Simulation summary

periclase (MgO), B-Ga pair (B_Mg–Ga_Mg), charge +1, spin 1/2, about Cs symmetry, nucleus: O with 5 Mg at 1.97 to 2.05 Å, 2.76 Å from the atom with the most spin / PBEsol on HSE06 geometries (remark: this charge is never the stable one) / ¹⁷O Fermi contact term: -44.5 MHz / ¹⁷O anisotropic hfi parameter (A∥ − a)/2: -4.01 MHz / ¹⁷O quadrupole coupling constant: 1.23 MHz / net unpaired spin inside the atomic Voronoi polyhedron: 0.038 electrons
sapphire (Al2O3), substitutional bismuth impurity at the aluminum site, charge +1, spin 1/2, about C3 symmetry, nucleus: O with 4 Al at 1.83 to 2.00 Å, 4.2 Å from the atom with the most spin, mean of 3 alike / PBEsol on HSE06 geometries / ¹⁷O Fermi contact term: -5.71 MHz / ¹⁷O anisotropic hfi parameter (A∥ − a)/2: -2.41 MHz / net unpaired spin inside the atomic Voronoi polyhedron: 0.014 electrons
c-In2O3, Zn-Zr pair (Zn_In–Zr_In), charge +1, spin 1/2, on the In site with 6 O at a mean 2.19 Å and the In site with 6 O at a mean 2.19 Å, about C1 symmetry, nucleus: O with 3 In at 2.17 to 2.27 Å, with the most spin / PBEsol on HSE06 geometries / ¹⁷O Fermi contact term: -23.6 MHz / ¹⁷O anisotropic hfi parameter (A∥ − a)/2: -84.0 MHz / ¹⁷O quadrupole coupling constant: -7.37 MHz / net unpaired spin inside the atomic Voronoi polyhedron: 0.572 electrons
HfZrO4 [Pc, monoclinic], Al-La pair (Al_Zr–La_Zr), polar orthorhombic phase, Hf and Zr in alternate (001) planes, charge -1, spin 1/2, about C1 symmetry, nucleus: O with 1 O at 2.09 Å, 2 Hf at 2.14 to 2.21 Å and 1 Zr at 2.15 Å, with the most spin / PBEsol on HSE06 geometries (remark: this charge is never the stable one) / ¹⁷O Fermi contact term: -58.5 MHz / ¹⁷O anisotropic hfi parameter (A∥ − a)/2: -69.8 MHz / ¹⁷O quadrupole coupling constant: -6.73 MHz / net unpaired spin inside the atomic Voronoi polyhedron: 0.446 electrons
monoclinic HfO2 [P21/c], In on Hf's site next to interstitial H, charge +1, spin 1/2, about C1 symmetry, nucleus: O with 3 Hf at 2.17 to 2.27 Å and 1 In at 2.19 Å, 2.61 Å from the atom with the most spin / PBEsol on HSE06 geometries / ¹⁷O Fermi contact term: -0.78 MHz / ¹⁷O anisotropic hfi parameter (A∥ − a)/2: -4.67 MHz / ¹⁷O quadrupole coupling constant: -1.37 MHz / net unpaired spin inside the atomic Voronoi polyhedron: 0.028 electrons
hexagonal La2O3 [P-3m1], Hf on La's site next to a vacancy of O, charge -2, spin 3/2, on the O site with 4 La at a mean 2.39 Å, about C3v symmetry, nucleus: O with 5 La at 2.42 to 2.80 Å, 5.28 Å from the atom with the most spin, mean of 3 alike / DD-PBE0 on HSE06 geometries (remark: the ground state is unsure) / ¹⁷O Fermi contact term: 0.98 MHz / ¹⁷O anisotropic hfi parameter (A∥ − a)/2: 0.15 MHz / ¹⁷O quadrupole coupling constant: 1.07 MHz / net unpaired spin inside the atomic Voronoi polyhedron: -0.004 electrons
zincite (ZnO), Zn-site Rh (Rh_Zn), charge +1, spin 1, about C3v symmetry, nucleus: O with 3 Zn at 1.98 Å and 1 Rh at 2.08 Å, 2.08 Å from the atom with the most spin / r2SCAN on HSE06 geometries (remark: in a test radical the isotropic part was over 25% off the all-electron value) / ¹⁷O Fermi contact term: 1.52 MHz / ¹⁷O anisotropic hfi parameter (A∥ − a)/2: 1.36 MHz
beta-Ga2O3 [C2/m, monoclinic], C-vacancy pair (C_O–V_O), charge -1, spin 1/2, on the O site with 3 Ga at a mean 1.91 Å and the O site with 4 Ga at a mean 2.01 Å, about Cs symmetry, nucleus: O with 4 Ga at 1.89 to 2.06 Å, 1.89 Å from the atom with the most spin / HSE06 hybrid DFT (remark: this charge is never the stable one) / ¹⁷O Fermi contact term: -44.8 MHz / ¹⁷O anisotropic hfi parameter (A∥ − a)/2: -8.68 MHz / ¹⁷O quadrupole coupling constant: -2.10 MHz / electric field gradient asymmetry parameter: 0.06 / net unpaired spin inside the atomic Voronoi polyhedron: 0.053 electrons / net s-electron spin within the atom's projector augmented-wave sphere: 0.005 electrons
cubic Y2O3 [Ia-3], F on O's site next to a vacancy of O, charge 0, spin 1/2, about C1 symmetry, nucleus: O with 4 Y at 2.21 to 2.29 Å, 4.4 Å from the atom with the most spin / r2SCAN on HSE06 geometries (remark: in a test radical the isotropic part was over 25% off the all-electron value) / ¹⁷O Fermi contact term: -11.6 MHz / ¹⁷O anisotropic hfi parameter (A∥ − a)/2: -3.11 MHz
baddeleyite (ZrO2), Cl-Nb pair (Cl_O–Nb_Zr), charge 0, spin 1, on the O site with 3 Zr at a mean 2.09 Å, about C1 symmetry, nucleus: O with 3 Zr at 2.14 to 2.29 Å and 1 Nb at 2.23 Å, 2.23 Å from the atom with the most spin / PBEsol on HSE06 geometries / ¹⁷O Fermi contact term: 1.30 MHz / ¹⁷O anisotropic hfi parameter (A∥ − a)/2: 1.64 MHz / ¹⁷O quadrupole coupling constant: -1.65 MHz / net unpaired spin inside the atomic Voronoi polyhedron: 0.056 electrons
rutile GeO2, Ge-site Au (Au_Ge), charge -1, spin 1, about D2h symmetry, nucleus: O with 3 Ge at 1.85 to 1.90 Å, 4.39 Å from the atom with the most spin, mean of 2 alike / r2SCAN on HSE06 geometries (remark: in a test radical the isotropic part was over 25% off the all-electron value) / ¹⁷O Fermi contact term: -12.8 MHz / ¹⁷O anisotropic hfi parameter (A∥ − a)/2: -1.14 MHz
tetragonal HfSiO4 [I41/amd, tetragonal], Hf-site Sc (Sc_Hf), charge +1, spin 1, about C1 symmetry, nucleus: O with 1 Si at 1.65 Å and 2 Hf at 2.18 to 2.28 Å, 4.39 Å from the atom with the most spin / DD-PBE0 on HSE06 geometries (remark: a lower, rearranged state exists) / ¹⁷O Fermi contact term: -19.3 MHz / ¹⁷O anisotropic hfi parameter (A∥ − a)/2: -19.6 MHz / ¹⁷O quadrupole coupling constant: 3.27 MHz / net unpaired spin inside the atomic Voronoi polyhedron: 0.231 electrons
anatase (TiO2), Ti-site Zn (Zn_Ti), charge -1, spin 1/2, about C2v symmetry, nucleus: O with 2 Ti at 2.07 Å and 1 Zn at 2.21 Å, with the most spin / DD-PBE0 on HSE06 geometries (remark: this charge is never the stable one) / ¹⁷O Fermi contact term: -42.5 MHz / ¹⁷O anisotropic hfi parameter (A∥ − a)/2: -127 MHz / ¹⁷O quadrupole coupling constant: -13.9 MHz / net unpaired spin inside the atomic Voronoi polyhedron: 0.867 electrons
quartz (SiO2) [P3221, trigonal], B-Zr pair (B_Si–Zr_Si), charge 0, spin 1/2, about C1 symmetry, nucleus: O with 1 B at 1.48 Å and 1 Zr at 2.06 Å, with the most spin / PBEsol on HSE06 geometries / ¹⁷O Fermi contact term: -31.0 MHz / ¹⁷O anisotropic hfi parameter (A∥ − a)/2: -80.6 MHz / ¹⁷O quadrupole coupling constant: -7.97 MHz / net unpaired spin inside the atomic Voronoi polyhedron: 0.529 electrons
monoclinic ZnGaInO₄ [P2/m], technetium substituting for gallium, Ga and Zn ordered in rows, charge 0, spin 2, about Cs symmetry, nucleus: O with 1 Ga at 1.84 Å, 1 Zn at 1.99 Å and 1 Tc at 2.03 Å, 2.03 Å from the atom with the most spin, mean of 2 alike / PBEsol on HSE06 geometries / ¹⁷O Fermi contact term: -9.13 MHz / ¹⁷O anisotropic hfi parameter (A∥ − a)/2: 1.16 MHz / ¹⁷O quadrupole coupling constant: 3.85 MHz / net unpaired spin inside the atomic Voronoi polyhedron: 0.166 electrons